DFT results

Ru [P6_3/mmc, No. 194], brittle cleavage along a (0001) sheet of Mn solutes occupying Ru lattice sites, 1 Mn per 4 primitive in-plane unit cells (planar density 3.95 × 10¹⁴ cm⁻²), electrically neutral cell, fracture plane between layers initially 2.13 Å apart by DFT-r2SCAN (remark: not checked against measurements; r2SCAN probably overstates the clean faces' magnetism) -> relaxed cleavage energy (sum over both faces) 5.38 J/m2